Calculated properties

NH₂ on hydroxylated monoclinic ZrO₂(1̄11) with 4.5 bridging OH per nm², non-dissociative adsorption, θ = 0.75 nm⁻² | r²SCAN+rVV10 | shortest interfacial N-Zr bond, adsorbate N to substrate Zr: 2.35 Å | shortest donor-H-to-acceptor distance in N-H···O hydrogen bonds from the adsorbate: 2.13 Å | maximum change in N–H bond length upon adsorption: -0.007 Å